Computed values

WZrMo₂Se₈ in #25; r2SCAN (remark: doubtful: it includes the strain energy of another functional's geometry); mixing enthalpy with respect to Pmm2 WMo₃Se₈ and Pmm2 WZr₃Se₈ 51.46 meV atom⁻¹